InGaZnO$_{4}$ in the amorphous phase, O atom (neighbours Zn at 1.90 Å (which has 4 O), Zn at 1.97 Å (5 O), In at 2.11 Å (6 O), Zn at 2.26 Å (5 O)), defect-free, quenched sample 3, 1 eV broadening, energy scale calibrated to ZnO's measured peak; r²SCAN with half a core hole (remark: such values missed their lab check; a learned potential made the glass); leading-edge position of the O K-edge XAS at σ$_{abs}$ = 0.25 Mb: 531.70 eV; centroid energy of the O K-edge absorption spectrum between 528 and 548 eV: 538.66 eV; O K-edge XAS peak position (1st of 3 peaks): 533.8 eV; O K-edge photoabsorption peak location (no. 2 of 3): 537.5 eV; energy position of peak 3 of 3 in the O K-edge absorption spectrum: 541.2 eV
the transition state of the gas-phase oxygen transfer Rh(acac) + N2O → RhO(acac) + N2, triplet path; acac: acetylacetonate; ωB97X-D3(BJ); unsigned imaginary frequency ν$_{i}$: 57 cm⁻¹; Rh–N bond length (additional bond between the reactants): 2.02 angstrom; bond order (Mayer) of the additional Rh···N bonding interaction between the reactants: 0.66; Hirshfeld partial charge summed over the first reactant's atoms: 0.38 e; net spin population on the first reactant fragment: 1.21
amorphous oxide with a metal composition of In:Ga:Zn = 3:1:1, O atom (bonded to 3 In and 1 Zn; 2.77 Å from the defect) at an O vacancy holding two H (charge 0; as two H on metals; the missing O was bonded to 2 In and 2 Zn; nearest metals Zn at 1.9 Å, In at 2.2 Å, Zn at 2.5 Å, In at 2.5 Å and Zn at 3.0 Å); r2SCAN (remark: such values missed their lab check; a learned potential made the glass); ¹⁷O NMR quadrupolar coupling parameter C_Q: 2.20 MHz; quadrupole asymmetry parameter η: 0.60
Pr-doped monoclinic HfO$_{2}$ (P21/c) with Pr on 6.25% of cation sites and charge-compensating vacancies on 1.56% of O sites, stress-free, one quasi-random Hf30Pr2O63 cell; LDA (remark: not checked against measurements); short lattice constant of the pseudocubic cell: 5.072 angstrom; intermediate pseudo-cubic cell parameter: 5.178 angstrom; longest edge of the pseudocubic cell: 5.226 angstrom